First-principles data

PBEsol (partly with r2SCAN force constants) + T-matrix and Boltzmann transport predicts that Mn on C's site in 3C-SiC (space group F-43m) (charge +2, 3 unpaired electrons, Mn relaxed off the site, like an interstitial beside a vacancy, no free-carrier scattering, 1e20 defects/cm³) (remark: the same calculation in r2SCAN missed its lab check on dopants that give free carriers; the defect's scattering is probably a little low; leaves out scattering by the defect's spin or reorientation; may not be converged in the phonon mesh; from a small supercell, whose images affect the defect strongly) has a lattice thermal conductivity at 300 K with defect scattering from force-constant changes only of 174 W m-1 K-1.